Calculated properties

* a free-standing (100) film of 8 cation layers cut from tetragonal (P42/nmc) HfO2, indexed on a 3.6 × 3.6 × 5.2 Å cell, at +1.5% biaxial strain, bare: r2SCAN+rVV10 (remark: not checked against measurements; the film left that phase as it relaxed, and what it became depends on the search) mean nearest-neighbor cation–anion distance in cation layer 1 from the surface (two-face average) 2.106 Å, mean nearest-neighbor cation–anion distance in cation layer 2 from the surface (two-face average) 2.128 Å, mean nearest-neighbor cation–anion distance in cation layer 3 from the surface (two-face average) 2.107 Å, mean nearest-neighbor cation–anion distance in cation layer 4 from the surface (two-face average) 2.115 Å
* slab model of the monoclinic Hf₀.₅Zr₀.₅O₂ (111) surface (P21/c, free-standing, 5 cation layers), cations ordered in alternating Hf and Zr planes, 1 NH₃ per surface, in-plane cell area 49 Å²: r2SCAN+rVV10 (remark: not checked against measurements) mean nearest-neighbor cation–anion distance in cation layer 1 from the surface (two-face average) 2.123 Å, mean nearest-neighbor cation–anion distance in cation layer 2 from the surface (two-face average) 2.130 Å, mean nearest-neighbor cation–anion distance in cation layer 3 from the surface (two-face average) 2.132 Å